First-principles data

With r2SCAN meta-GGA, we obtain for Cu15Si4-type Li15Ge4 a volume per atom of 16.0 Å³ per atom. With r2SCAN+U, we obtain for trigonal barium manganese aluminum fluoride Ba2Mn2AlF11 (P3_2) a volume per atom of 14.2 Å³ per atom. With r2SCAN meta-GGA, we obtain for PdAuGa2 (C2/m) a volume per atom of 17.5 Å³ per atom. With r2SCAN meta-GGA, we obtain for CrRh6Ga5 (Cmmm) a volume per atom of 13.6 Å³ per atom. With r2SCAN meta-GGA, we obtain for trigonal V-W-Al compound V6WAl2 (P-31m) a volume per atom of 14.1 Å³ per atom. Calculations on rhombohedral Hf-Mn-Co compound Hf3MnCo8 (R3m) with r2SCAN meta-GGA yield a volume per atom of 13.2 Å³ per atom. Calculations on monoclinic sodium scandium plutonium selenide Na3ScPu2Se6 (C2/m) with r2SCAN+rVV10 yield a volume per atom of 25.1 Å³ per atom. Calculations on BaSr8Ca2 (C2/m) with r2SCAN meta-GGA yield a volume per atom of 56.4 Å³ per atom.